* MoO3, sheet, +2% biaxial strain in its plane: r2SCAN electron affinity 6.52 eV
* Li2La (No. 191): PBE elastic stiffness coefficient c13 10.96 GPa, elastic stiffness coefficient c33 43.10 GPa, elastic stiffness coefficient c44 11.77 GPa, νH 0.265, polycrystalline longitudinal sound velocity 3.376 km/s, polycrystalline shear wave velocity 1.909 km/s